First-principles data

Task: estimate the r²SCAN result for an O vacancy with 2 N in place of 2 O beside it near the interface of monoclinic HfO2(001) on amorphous SiO2 (0.7 Å into the monoclinic HfO2 from interface 1) (remark: one site in one model; shallow levels aren't counted; involves a charge at which two N have bonded as N2 or its anion; the defect moves or rebonds away from this site; a nearby site is lower; a lower state of another sort isn't counted; includes a wider rearrangement of the stack).
Answer: lowest-formation-energy charge state at the VBM of monoclinic HfO₂ 5 e and stable q for EF = CBM of monoclinic HfO₂ -2 e